DD-PBE0 on HSE06 geometries gives a platinum interstitial (Pt_i) in 4H-silicon carbide in #186 (spin-1/2 defect in the +1 charge state, near-C1 symmetry, 4H host) a total net spin on carbon atoms of 0.71 electrons, a total net spin on platinum atoms of 0.15 electrons and a total net spin on silicon atoms of 0.14 electrons.